Relaxed structures from a DFT study of these cases:
- an As vacancy with added 2 H near the interface of Al2O3 on Ga-terminated GaAs(001)
- an As vacancy near the interface of Al2O3 on Ga-terminated GaAs(001)

They can include metastable forms and reference structures, such as a clean host or a free molecule. Learned potentials proposed many of the starting structures, and made any amorphous part.

A periodic cell (Al56As47Ga56H4O95, net moment 1 μB), relaxed in r2SCAN:
258
Lattice="11.3358 0 0 0 11.3358 0 -0.0466 0.1965 31.2178" pbc="T T T"
Ga 8.671 8.692 0.168
Ga 2.583 8.815 0.243
Ga 8.17 2.74 0.269
O 1.74 4.086 0.261
Ga 5.798 5.499 0.329
Ga 0.137 11.249 0.314
Ga 5.277 0.468 0.503
Ga 2.869 2.902 0.994
As 9.821 4.288 1.383
As 1.267 7.148 1.475
As 7.069 7.261 1.483
As 4.108 10.052 1.708
As 9.902 10.055 1.738
As 1.341 1.327 1.912
As 6.973 1.458 1.881
As 4.376 4.441 1.959
Ga 8.465 5.736 2.914
Ga 11.225 2.96 2.986
Ga 2.699 5.841 3.036
Ga 11.303 8.531 3.05
Ga 5.616 8.601 2.998
Ga 8.457 0.038 3.194
Ga 5.708 2.964 3.333
Ga 2.788 11.343 3.296
As 1.333 4.344 4.438
As 9.855 7.12 4.436
As 9.851 1.557 4.499
As 4.17 7.225 4.454
As 7.005 9.952 4.519
As 4.208 1.504 4.607
As 7.142 4.431 4.566
As 1.327 9.919 4.58
Ga 11.261 0.094 5.904
Ga 2.741 2.945 5.926
Ga 11.276 5.743 5.89
Ga 5.596 5.802 5.886
Ga 8.448 8.531 5.897
Ga 5.632 0.069 5.969
Ga 8.481 2.945 5.966
Ga 2.795 8.572 5.968
As 1.34 1.499 7.335
As 7.046 1.514 7.347
As 4.191 4.366 7.305
As 1.36 7.147 7.336
As 7.011 7.173 7.346
As 9.853 9.989 7.302
As 9.891 4.345 7.36
As 4.201 10.002 7.369
Ga 8.462 0.074 8.736
Ga 5.593 2.934 8.731
Ga 8.433 5.741 8.745
Ga 11.288 8.594 8.736
Ga 2.768 0.086 8.755
Ga 11.273 2.911 8.77
Ga 2.788 5.76 8.753
Ga 5.618 8.596 8.783
As 4.176 1.52 10.146
As 1.371 4.333 10.144
As 9.861 7.166 10.133
As 9.861 1.477 10.178
As 7.015 4.33 10.163
As 4.18 7.188 10.189
As 1.367 9.997 10.183
As 7.051 10.023 10.162
Ga 5.612 0.11 11.543
Ga 11.291 5.755 11.536
Ga 11.308 0.094 11.604
Ga 2.747 2.918 11.57
Ga 8.402 2.873 11.577
Ga 5.612 5.771 11.578
Ga 8.47 8.584 11.555
Ga 2.779 8.597 11.652
As 9.899 4.283 12.909
As 4.149 4.352 12.946
As 1.371 1.521 13.042
As 6.968 1.499 13.027
As 1.326 7.123 13.035
As 7.014 7.23 12.968
As 4.257 10.045 12.997
As 9.89 9.987 12.981
Ga 8.461 5.726 14.192
Ga 2.9 0.163 14.412
Ga 5.478 2.939 14.394
Ga 2.778 5.706 14.444
Ga 0.022 8.671 14.436
Ga 8.287 11.223 14.36
Ga 11.212 2.897 14.454
Ga 5.704 8.711 14.516
H 7.186 10.035 14.823
As 6.988 4.44 15.576
As 9.747 1.374 15.775
As 9.889 7.009 15.751
As 4.056 7.247 15.811
As 1.59 9.996 15.784
As 1.361 4.254 15.929
As 4.143 1.608 15.997
Ga 8.199 2.88 16.905
H 6.728 10.547 16.92
Ga 0.16 0.164 16.978
Ga 5.573 5.825 17
Ga 5.812 0.389 17.317
Ga 0.241 5.938 17.305
Ga 8.418 7.425 17.541
Ga 2.382 2.68 17.604
Ga 2.712 8.526 17.597
O 6.927 1.861 17.931
O 6.677 7.165 17.945
O 0.968 7.638 17.886
H 5.008 4.799 18.039
O 1.239 1.223 18.186
O 8.71 3.739 18.446
O 11.137 10.356 18.428
O 4.329 8.417 18.648
O 4.692 11.274 18.75
O 11.275 5.082 18.92
Al 11.218 8.659 18.853
O 2.835 3.844 19.015
O 9.566 7.82 18.959
O 2.264 9.957 19.23
Al 7.517 2.451 19.525
Al 5.824 7.656 19.56
Al 1.097 11.289 19.553
Al 10.027 3.891 19.677
Al 3.956 9.766 19.79
O 6.371 3.793 20.108
Al 4.382 4.005 20.109
Al 1.389 4.747 20.129
Al 5.198 0.773 20.168
O 4.954 6.09 20.244
O 6.916 0.748 20.33
O 9.116 2.329 20.314
O 1.896 6.593 20.296
O 0.333 3.172 20.355
O 7.368 6.923 20.385
O 6.093 9.312 20.457
O 0.033 8.606 20.637
Al 8.918 7.654 20.657
O 4.36 2.223 20.757
Al 7.217 5.219 20.819
O 10.892 11.298 20.758
O 9.049 4.938 20.868
O 1.858 0.883 21.002
Al 3.485 6.701 21.047
O 8.768 9.357 21.1
O 3.828 8.455 21.166
Al 7.353 10.49 21.205
O 4.269 10.995 21.239
Al 9.735 1.141 21.348
O 3.1 4.655 21.28
Al 0.609 7.071 21.444
Al 10.428 9.818 21.598
Al 0.9 2.207 21.668
O 0.322 5.29 21.664
Al 3.37 1.183 21.867
O 9.909 7.131 22.101
O 8.584 0.235 22.226
Al 5.017 9.302 22.244
Al 10.008 5.25 22.413
O 6.777 5.223 22.541
O 10.772 1.845 22.621
O 2.177 2.73 22.818
O 6.486 10.334 22.85
O 3.557 6.551 22.922
Al 2.996 4.48 23.04
O 6.043 7.88 23.032
O 1.07 7.671 23.055
O 6.689 2.111 23.265
O 9.035 3.849 23.317
Al 5.401 6.195 23.332
O 10.773 9.7 23.33
O 3.994 0.85 23.495
Al 7.243 3.798 23.514
O 4.646 4.368 23.624
O 3.737 9.402 23.626
Al 7.672 0.339 23.758
Al 2.669 7.913 23.819
Al 10.664 7.604 23.856
Al 9.854 2.45 24.011
O 10.657 5.806 24.047
Al 7.139 8.862 24.092
O 1.502 0.686 24.29
Al 5.355 1.621 24.287
Al 0.391 10.667 24.488
Al 3.093 10.888 24.489
Al 1.555 2.565 24.623
O 2.045 4.432 24.566
O 8.26 10.182 24.57
O 8.788 7.8 24.696
O 8.773 1.386 24.844
O 11.172 3.072 24.97
O 1.772 9.691 25.046
O 5.309 6.285 25.086
O 6.434 0.492 25.217
O 6.832 4.213 25.162
Al 5.021 4.452 25.415
Al 10.882 4.788 25.421
O 4.702 2.646 25.534
O 2.34 7.177 25.492
Al 9.488 9.379 25.518
O 11.031 8.168 25.589
O 6.122 8.954 25.631
O 10.613 10.776 25.836
Al 2.257 5.453 26.03
O 3.998 11.389 25.968
O 9.401 5.121 26.344
Al 1.345 8.457 26.254
Al 7.805 1.145 26.426
O 2.046 2.303 26.385
Al 5.864 7.332 26.351
Al 5.66 10.52 26.389
Al 8.97 7.092 26.513
Al 3.722 1.731 26.621
Al 7.615 4.563 26.722
O 3.768 4.857 26.654
O 0.641 5.221 26.752
O 7.348 6.498 26.828
O 7.936 2.776 27.045
O 8.877 8.904 27.108
O 4.622 7.226 27.592
Al 10.552 11.087 27.564
O 6.696 11.488 27.62
O 9.09 0.683 27.811
Al 0.877 2.296 27.783
O 6.061 4.518 27.802
O 2.103 9.007 27.775
O 4.847 9.829 27.867
O 0.717 0.55 28.025
O 10.686 3.155 27.998
O 9.958 6.911 28.003
Al 10.409 5.168 28.113
O 4.366 1.677 28.237
Al 4.52 5.531 28.269
Al 9.026 2.644 28.437
Al 3.761 8.528 28.408
O 11.02 9.692 28.512
O 8.639 4.507 28.758
Al 9.666 8.543 28.773
Al 4.838 11.307 28.788
Al 1.436 10.347 28.926
O 1.872 2.834 29.131
O 3.044 5.378 29.125
Al 7.702 11.45 29.229
Al 6.961 4.853 29.296
O 3.033 11.287 29.303
Al 3.147 1.716 29.549
O 0.11 5.341 29.59
O 5.695 6.031 29.733
O 8.435 9.837 29.717
Al 1.724 4.573 29.803
O 8.294 1.841 29.885
O 3.536 8.47 30.087
O 6.021 11.444 30.096
H 10.786 0.948 30.39
O 9.792 7.72 30.475
O 1.182 10.133 30.708
O 6.906 4.215 30.929
O 3.952 1.97 31.069
Ga 10.866 6.256 31.147

A periodic cell (Al56As47Ga56H4O95, charge +1), relaxed in r2SCAN:
258
Lattice="11.3358 0 0 0 11.3358 0 -0.0466 0.1965 31.2178" pbc="T T T"
Ga 8.661 8.7 0.162
Ga 2.58 8.822 0.237
Ga 8.164 2.744 0.261
O 1.734 4.095 0.261
Ga 5.79 5.506 0.324
Ga 0.13 11.256 0.309
Ga 5.271 0.473 0.491
Ga 2.865 2.906 0.983
As 9.813 4.296 1.38
As 1.259 7.155 1.469
As 7.059 7.271 1.481
As 4.102 10.061 1.705
As 9.892 10.065 1.734
As 1.333 1.337 1.908
As 6.964 1.464 1.875
As 4.366 4.448 1.954
Ga 8.456 5.747 2.902
Ga 11.219 2.972 2.975
Ga 2.689 5.847 3.023
Ga 11.293 8.539 3.036
Ga 5.605 8.608 2.991
Ga 8.449 0.05 3.187
Ga 5.7 2.972 3.319
Ga 2.781 11.352 3.286
As 1.323 4.355 4.437
As 9.846 7.133 4.431
As 9.845 1.57 4.496
As 4.157 7.231 4.451
As 6.994 9.964 4.516
As 4.198 1.516 4.6
As 7.132 4.441 4.555
As 1.317 9.929 4.57
Ga 11.257 0.106 5.889
Ga 2.731 2.956 5.914
Ga 5.584 5.805 5.87
Ga 11.264 5.756 5.88
Ga 8.44 8.546 5.882
Ga 5.621 0.082 5.957
Ga 8.473 2.965 5.951
Ga 2.776 8.58 5.954
As 1.331 1.511 7.331
As 7.035 1.534 7.336
As 4.18 4.374 7.304
As 1.342 7.161 7.337
As 7.003 7.179 7.328
As 9.845 10.009 7.296
As 9.878 4.363 7.361
As 4.182 10.014 7.356
Ga 2.76 0.099 8.743
Ga 8.466 0.113 8.715
Ga 5.58 2.937 8.721
Ga 2.772 5.768 8.74
Ga 8.425 5.769 8.736
Ga 5.599 8.596 8.743
Ga 11.259 8.604 8.727
Ga 11.265 2.926 8.755
As 1.355 4.343 10.134
As 7.043 10.033 10.109
As 4.178 1.514 10.155
As 9.848 1.51 10.19
As 7.001 4.348 10.153
As 4.173 7.205 10.172
As 9.835 7.192 10.153
As 1.338 10.018 10.172
Ga 5.636 0.078 11.51
Ga 2.732 2.919 11.544
Ga 11.278 5.765 11.527
Ga 8.424 8.642 11.538
Ga 11.293 0.118 11.604
Ga 8.413 2.944 11.579
Ga 5.586 5.77 11.556
Ga 2.734 8.594 11.606
As 4.125 4.354 12.921
As 1.36 1.543 13.038
As 6.932 1.526 13.012
As 9.871 4.36 12.951
As 1.319 7.137 13.002
As 7.04 7.214 12.97
As 9.905 9.946 13.017
As 4.202 10.088 12.977
Ga 8.685 0.33 14.147
Ga 5.239 8.277 14.186
Ga 5.449 2.985 14.402
Ga 11.271 3.005 14.431
Ga 2.694 5.658 14.408
Ga 8.57 5.871 14.352
Ga 2.87 0.211 14.456
Ga -0.019 8.526 14.523
As 6.999 4.462 15.529
As 1.602 9.96 15.748
As 9.867 1.504 15.865
As 3.952 7.156 15.86
As 9.764 7.272 15.938
As 4.056 1.728 15.996
As 1.278 4.349 15.979
H 6.583 10.824 16.258
Ga 8.178 2.938 16.904
Ga 0.237 0.128 16.99
Ga 5.479 5.673 16.966
Ga 5.788 0.482 17.169
Ga 0.076 6.057 17.339
Ga 2.309 2.754 17.62
Ga 2.667 8.639 17.678
Ga 8.488 8.978 17.701
O 6.958 1.841 17.889
H 4.868 4.614 17.94
O 1.012 7.671 17.926
O 6.538 6.959 17.973
O 1.256 1.228 18.187
H 7.36 6.508 18.211
O 8.695 3.751 18.448
O 11.199 10.341 18.445
O 4.347 8.41 18.582
O 4.824 11.239 18.653
O 11.26 5.082 18.915
Al 11.279 8.647 18.948
O 2.792 3.887 19.021
O 9.677 7.845 19.006
O 2.351 9.995 19.198
Al 7.528 2.439 19.513
Al 5.756 7.603 19.586
Al 1.118 11.29 19.578
Al 10.029 3.893 19.676
Al 4.068 9.761 19.756
Al 5.223 0.792 20.084
O 6.386 3.792 20.08
Al 4.367 4.044 20.098
Al 1.366 4.76 20.135
O 4.889 6.03 20.207
O 6.932 0.763 20.312
O 9.129 2.324 20.291
O 0.333 3.168 20.348
O 1.865 6.602 20.316
O 7.351 6.891 20.349
O 6.091 9.304 20.414
Al 8.918 7.638 20.611
O 4.355 2.229 20.679
O 0.15 8.681 20.716
Al 7.243 5.187 20.83
O 10.892 11.301 20.758
O 9.056 4.928 20.876
O 1.863 0.885 21.003
Al 3.453 6.672 21.064
O 3.902 8.413 21.106
O 8.767 9.338 21.108
Al 7.357 10.487 21.184
O 4.293 11.013 21.153
Al 9.738 1.145 21.344
O 3.076 4.654 21.292
Al 0.585 7.075 21.481
Al 10.424 9.823 21.619
Al 0.903 2.214 21.673
O 0.325 5.273 21.684
Al 3.402 1.173 21.814
O 9.938 7.132 22.065
O 8.583 0.231 22.214
Al 5.035 9.264 22.243
Al 10.011 5.244 22.42
O 6.766 5.21 22.536
O 10.77 1.849 22.618
O 2.169 2.735 22.828
O 6.484 10.319 22.824
O 3.551 6.567 22.925
Al 2.973 4.47 23.049
O 6.053 7.862 23.025
O 1.06 7.651 23.094
O 6.68 2.106 23.254
O 9.027 3.843 23.316
Al 5.389 6.182 23.338
O 4.001 0.833 23.447
O 10.758 9.695 23.354
Al 7.237 3.788 23.517
O 4.63 4.377 23.619
O 3.726 9.397 23.581
Al 7.668 0.336 23.748
Al 2.655 7.914 23.845
Al 10.657 7.607 23.869
Al 9.85 2.447 24.011
O 10.633 5.809 24.052
Al 7.151 8.849 24.089
O 1.505 0.677 24.288
Al 5.344 1.607 24.272
Al 0.396 10.659 24.498
Al 3.09 10.885 24.457
Al 1.545 2.561 24.627
O 2.031 4.435 24.578
O 8.253 10.181 24.564
O 8.788 7.803 24.686
O 8.765 1.383 24.838
O 11.164 3.07 24.973
O 1.781 9.67 25.032
O 5.298 6.281 25.089
O 6.428 0.488 25.204
O 6.817 4.206 25.161
Al 5.008 4.446 25.413
Al 10.876 4.788 25.424
O 4.678 2.638 25.508
O 2.342 7.174 25.516
Al 9.486 9.387 25.515
O 11.024 8.166 25.604
O 6.116 8.949 25.617
O 10.616 10.778 25.843
O 3.995 11.386 25.937
Al 2.25 5.448 26.045
O 9.394 5.121 26.346
Al 5.858 7.331 26.35
Al 1.339 8.454 26.264
Al 7.797 1.146 26.42
O 2.035 2.296 26.385
Al 5.655 10.517 26.375
Al 8.967 7.094 26.513
Al 3.711 1.721 26.606
Al 7.607 4.564 26.717
O 3.763 4.847 26.66
O 0.63 5.22 26.76
O 7.343 6.499 26.819
O 7.931 2.777 27.041
O 8.87 8.907 27.103
O 4.618 7.227 27.592
Al 10.546 11.09 27.571
O 6.687 11.488 27.611
O 9.079 0.683 27.811
Al 0.87 2.298 27.786
O 6.058 4.52 27.805
O 2.096 9.012 27.78
O 4.836 9.831 27.852
O 0.71 0.553 28.034
O 10.68 3.155 28.001
O 9.947 6.912 28.008
Al 10.401 5.168 28.113
O 4.359 1.673 28.22
Al 4.516 5.531 28.268
Al 9.019 2.648 28.435
Al 3.756 8.529 28.406
O 11.012 9.695 28.518
O 8.636 4.507 28.763
Al 9.658 8.546 28.77
Al 4.835 11.307 28.777
Al 1.431 10.353 28.927
O 1.87 2.84 29.131
O 3.038 5.387 29.126
Al 7.696 11.453 29.219
Al 6.959 4.858 29.296
O 3.031 11.289 29.304
Al 3.147 1.719 29.538
O 0.103 5.345 29.592
O 5.693 6.037 29.732
O 8.426 9.839 29.714
Al 1.718 4.579 29.801
O 8.287 1.845 29.884
O 3.539 8.476 30.088
O 6.015 11.447 30.089
H 10.774 0.958 30.392
O 9.784 7.725 30.478
O 1.177 10.141 30.711
O 6.901 4.224 30.932
O 3.949 1.977 31.061
Ga 10.858 6.262 31.14

A periodic cell (Al56As47Ga56H4O95, charge +1), relaxed in r2SCAN:
258
Lattice="11.3358 0 0 0 11.3358 0 -0.0466 0.1965 31.2178" pbc="T T T"
Ga 8.673 8.695 0.17
Ga 2.584 8.816 0.244
Ga 8.172 2.741 0.265
O 1.743 4.089 0.27
Ga 5.8 5.5 0.328
Ga 0.141 11.25 0.313
Ga 5.282 0.469 0.503
Ga 2.875 2.902 0.995
As 9.825 4.287 1.383
As 1.271 7.147 1.474
As 7.073 7.262 1.483
As 4.114 10.051 1.707
As 9.908 10.056 1.739
As 1.347 1.327 1.912
As 6.98 1.457 1.88
As 4.382 4.441 1.959
Ga 8.471 5.737 2.905
Ga 11.233 2.962 2.978
Ga 2.706 5.841 3.028
Ga 11.31 8.532 3.043
Ga 5.622 8.601 2.993
Ga 8.467 0.042 3.189
Ga 5.718 2.965 3.326
Ga 2.797 11.343 3.291
As 1.343 4.343 4.435
As 9.863 7.121 4.431
As 9.864 1.559 4.498
As 4.178 7.222 4.452
As 7.017 9.953 4.514
As 4.219 1.504 4.602
As 7.152 4.432 4.561
As 1.338 9.918 4.576
Ga 11.278 0.097 5.893
Ga 2.752 2.945 5.914
Ga 11.286 5.745 5.877
Ga 5.606 5.8 5.875
Ga 8.459 8.533 5.884
Ga 5.649 0.071 5.955
Ga 8.495 2.951 5.955
Ga 2.804 8.571 5.957
As 1.358 1.499 7.331
As 7.061 1.519 7.34
As 4.204 4.363 7.3
As 1.37 7.146 7.331
As 7.024 7.171 7.336
As 9.869 9.991 7.293
As 9.906 4.349 7.355
As 4.22 10 7.354
Ga 2.8 0.087 8.733
Ga 8.489 0.086 8.716
Ga 5.607 2.93 8.719
Ga 8.45 5.749 8.73
Ga 2.797 5.753 8.736
Ga 11.295 8.592 8.721
Ga 11.291 2.914 8.754
Ga 5.631 8.592 8.762
As 4.204 1.507 10.148
As 1.388 4.329 10.137
As 9.868 7.172 10.136
As 7.074 10.023 10.135
As 9.883 1.485 10.172
As 7.039 4.327 10.15
As 4.193 7.185 10.175
As 1.386 10.004 10.154
Ga 5.679 0.114 11.525
Ga 5.618 5.749 11.543
Ga 11.307 5.756 11.518
Ga 8.506 8.638 11.539
Ga 0.017 0.109 11.578
Ga 2.769 2.909 11.551
Ga 8.424 2.878 11.567
Ga 2.759 8.582 11.609
As 4.174 4.331 12.932
As 9.918 4.294 12.9
As 7.066 7.214 12.942
As 1.404 1.525 13.041
As 7.013 1.496 13.03
As 1.337 7.113 13.031
As 9.955 10.008 12.961
As 4.236 10.082 12.96
Ga 8.492 5.708 14.222
Ga 5.286 8.298 14.184
Ga 8.433 11.304 14.336
Ga 5.498 2.92 14.387
Ga 11.256 2.929 14.437
Ga 2.77 5.654 14.415
Ga 0.036 8.662 14.436
Ga 2.908 0.179 14.454
H 7.558 10.242 15.065
As 7.004 4.422 15.568
As 9.819 1.43 15.779
As 9.892 7.02 15.765
As 1.601 9.988 15.794
As 1.374 4.265 15.946
As 3.989 7.186 15.869
As 4.163 1.622 16.012
Ga 8.226 2.878 16.907
H 6.621 10.466 16.935
Ga 0.182 0.171 16.988
Ga 5.597 5.794 16.989
Ga 5.81 0.378 17.341
Ga 0.244 5.954 17.318
Ga 8.399 7.414 17.548
Ga 2.397 2.683 17.625
Ga 2.636 8.652 17.718
O 6.971 1.829 17.911
O 6.654 7.155 17.932
O 0.94 7.668 17.905
H 4.987 4.779 18
O 1.258 1.22 18.194
O 8.713 3.754 18.439
O 11.153 10.357 18.431
O 4.311 8.433 18.623
O 4.678 11.318 18.772
O 11.274 5.088 18.918
Al 11.158 8.661 18.868
O 2.839 3.857 19.017
O 9.527 7.818 18.97
O 2.297 9.97 19.241
Al 7.513 2.443 19.52
Al 5.792 7.645 19.555
Al 1.096 11.29 19.574
Al 10.024 3.896 19.679
Al 4.022 9.785 19.808
O 6.364 3.79 20.088
Al 4.367 4.031 20.128
Al 1.379 4.76 20.148
Al 5.181 0.81 20.199
O 4.907 6.068 20.214
O 6.902 0.769 20.33
O 9.114 2.331 20.302
O 1.879 6.612 20.301
O 0.331 3.178 20.354
O 7.328 6.915 20.383
O 6.071 9.333 20.405
O 0.01 8.617 20.642
Al 8.878 7.648 20.675
O 4.341 2.251 20.79
Al 7.213 5.205 20.818
O 10.878 11.296 20.755
O 9.039 4.945 20.862
O 1.848 0.883 21.011
Al 3.465 6.703 21.06
O 8.741 9.355 21.098
O 3.857 8.45 21.156
Al 7.331 10.496 21.196
Al 9.725 1.146 21.347
O 3.064 4.664 21.292
O 4.265 11.011 21.255
Al 0.587 7.081 21.45
Al 10.396 9.825 21.61
Al 0.889 2.212 21.673
O 0.3 5.299 21.659
Al 3.35 1.198 21.895
O 9.884 7.133 22.105
O 8.573 0.232 22.216
Al 5.002 9.299 22.278
Al 9.991 5.252 22.419
O 6.758 5.214 22.533
O 10.76 1.85 22.617
O 2.171 2.722 22.824
O 6.475 10.33 22.838
O 3.547 6.561 22.927
O 6.039 7.877 23.032
Al 2.982 4.478 23.053
O 1.053 7.673 23.06
O 6.675 2.106 23.264
O 9.021 3.847 23.309
Al 5.389 6.192 23.342
O 10.759 9.701 23.334
O 3.983 0.847 23.511
Al 7.229 3.793 23.515
O 4.633 4.373 23.629
O 3.72 9.398 23.632
Al 7.664 0.335 23.757
Al 2.647 7.913 23.838
Al 10.647 7.603 23.866
Al 9.843 2.452 24.012
O 10.646 5.804 24.048
Al 7.142 8.848 24.101
O 1.49 0.682 24.296
Al 5.349 1.614 24.297
Al 0.38 10.662 24.495
Al 3.08 10.886 24.504
Al 1.543 2.559 24.636
O 2.03 4.429 24.573
O 8.254 10.176 24.562
O 8.777 7.797 24.698
O 8.764 1.382 24.839
O 11.161 3.072 24.97
O 5.303 6.285 25.092
O 1.76 9.682 25.051
O 6.43 0.484 25.217
O 6.825 4.213 25.161
Al 5.016 4.451 25.424
Al 10.875 4.788 25.425
O 4.698 2.644 25.539
O 2.324 7.173 25.502
Al 9.476 9.379 25.527
O 11.018 8.166 25.596
O 6.117 8.95 25.631
O 10.602 10.775 25.841
Al 2.248 5.448 26.041
O 3.992 11.386 25.977
O 9.394 5.122 26.344
Al 1.331 8.453 26.269
Al 7.8 1.142 26.428
O 2.04 2.301 26.392
Al 5.859 7.33 26.36
Al 5.657 10.515 26.394
Al 8.964 7.088 26.521
Al 3.718 1.731 26.629
Al 7.611 4.561 26.722
O 3.76 4.853 26.658
O 0.631 5.218 26.759
O 7.341 6.495 26.833
O 7.934 2.775 27.041
O 8.867 8.9 27.113
O 4.615 7.223 27.596
Al 10.549 11.087 27.57
O 6.693 11.486 27.621
O 9.085 0.683 27.813
Al 0.873 2.294 27.793
O 6.054 4.514 27.801
O 2.1 9.005 27.782
O 4.846 9.824 27.872
O 0.715 0.548 28.031
O 10.683 3.154 28.001
O 9.954 6.909 28.009
Al 10.406 5.165 28.118
O 4.364 1.675 28.243
Al 4.513 5.528 28.273
Al 9.022 2.643 28.436
Al 3.759 8.525 28.414
O 11.018 9.688 28.511
O 8.634 4.504 28.756
Al 9.662 8.542 28.777
Al 4.835 11.304 28.793
Al 1.434 10.346 28.929
O 1.869 2.831 29.142
O 3.037 5.377 29.127
Al 7.7 11.449 29.23
Al 6.957 4.85 29.294
O 3.031 11.285 29.31
Al 3.147 1.713 29.555
O 0.106 5.337 29.596
O 5.691 6.027 29.733
O 8.436 9.837 29.721
Al 1.721 4.571 29.811
O 8.293 1.841 29.886
O 3.54 8.466 30.094
O 6.021 11.442 30.098
H 10.787 0.953 30.395
O 9.793 7.721 30.48
O 1.179 10.13 30.711
O 6.909 4.218 30.931
O 3.956 1.969 31.074
Ga 10.866 6.258 31.147
